Computed values

| Compound | Space group | System | Theory | Remark | Result |
|---|---|---|---|---|---|
| C₂₀H₁₂N₄S₄ | C2/c | - | GW (G0W0@r2SCAN) | - | theoretical E_gap 2.7 eV |
| Pd₂AuBi₄ | R3̄m | pressurized to 3 GPa | DFT-LDA | - | electronic density of states near the Fermi level (within about 0.2 eV) 0.389 states/eV per atom |
| Hf₂CoIn | P4/mmm | - | RPA@PBEsol | doubtful: it includes the strain energy of another functional's geometry | enthalpy of formation -0.2 eV per atom |
| Nb8Rh | Fmmm | - | HISS | - | V/N 17 A^3/atom |